Simulation summary

| formula | symmetry | system | experiment | functional | remark | result |
|---|---|---|---|---|---|---|
| CaZn2SiGe | #63 | - | - | PET-MAD-S 1.6 (machine-learned potential) | - | formation energy -0.4 eV/atom |
| CdGeN2 | #160 | in the unit cell of ZnGeN2 | - | r2SCAN+D3(BJ) | - | density of states within about 0.2 eV of the Fermi level 0.073 states/eV per atom |
| Ba2AlTaO6 | #225 | [001] axis strained uniaxially by +1% | - | DFT (PBEsol) | - | energy relative to the unstrained cell 0.669 meV/atom; uniaxial stress, positive in tension 1.851 GPa |
| Nb3W2Mo4 | P-3m1 | - | - | rev-vdW-DF2 | doubtful | density of states within about 0.2 eV of the Fermi level 0.559 states/eV per atom |
| Rb3Br2Cl | #63 | - | - | DD-r2SCANH | - | calculated band gap 7.7 eV |
| K2Ag2Cd2SeS3 | #1 | - | - | optB88-vdW | doubtful: the cell and its end members may not have kept one structure | energy of mixing from KAgCdSe2 and KAgCdS2 in the P2/c structure 1.017 meV/atom |
| V4Mo3W | #69 | - | - | r2SCAN meta-GGA | - | density of states within about 0.4 eV of the Fermi level 0.907 states/eV per atom; highest zone-centre vibration of the computed cell 307.3 cm⁻¹; energy of mixing from VMo and VW in the Cmmm structure 1.266 meV/atom |
| YAlSi2O7 | #5 | - | - | r2SCAN+rVV10 | doubtful | hole mass (harmonic mean over directions) 2.424 m_e |
| NiAlGe | #216 | P = 12 GPa | - | r2SCAN+SOC | - | density of states within about 0.2 eV of the Fermi level 0.310 states/eV per atom; mean Fermi velocity 9.473 10⁵ m/s |
| PdAu2Zn2 | #166 | - | - | r2SCAN meta-GGA | - | density of states within about 0.2 eV of the Fermi level 0.211 states/eV per atom |
| La3YO | #221 | P = 1 GPa | - | DFT-LDA | without LO-TO splitting | highest zone-center phonon frequency 321 cm-1 |
| H | #139 | P = 1 GPa | H2 (solid, P63/mmc): optical gap 10.9 eV (electronic excitation threshold at zero pressure) | r2SCAN meta-GGA | - | calculated smallest direct gap 9.704 eV |